Computed values

Within DFT (r2SCAN), rhombohedral Sc$_{4}$RhCo$_{2}$Mg [R$\bar{3}$m] (with the lattice vectors of Sc$_{4}$RhCo$_{2}$Zn) is found to have an average nearest-neighbor distance ⟨d$_{NN}$⟩ of 2.699 angstrom and a ⟨d$_{NN}$⟩ (Mg site, 8-fold coordination) of 2.812 angstrom. NbAu2 [P6/mmm] was studied in rev-vdW-DF2, where its N(E) within ~0.2 eV of E$_{F}$ equals 0.343 states/eV per atom and its mean Fermi velocity ⟨v$_{F}$⟩ equals 5.694 10⁵ m/s. As measured, GaAs0.75Sb0.25 (alloy, F-43m) has a band gap of 1.08 eV (film, 300 K, photoemission). orthorhombic Ga$_{4}$SbAs$_{3}$ [Cmc2$_{1}$] was studied in hybrid DFT (HSE06), where its computed energy gap equals 0.88 eV. Within TASK, rhombohedral In$_{4}$B$_{3}$As$_{7}$ [R3m] is found to have a N(E) within ~0.4 eV of E$_{F}$ of 0.043 states/eV per atom.